Q: What does MACE-MPA-0 (machine-learned potential) give for neutral interstitial oxygen in RbO8 (#123) (oxygen-rich, 36 atoms/cell) (remark: doubtful: it includes the strain energy of another functional's geometry)?
A: The E_form is 0.91 eV.

Task: estimate the MACE-MPA-0 (machine-learned potential) result for Zn2HfO4 (#12).
Answer: heat of formation -2.44 eV/atom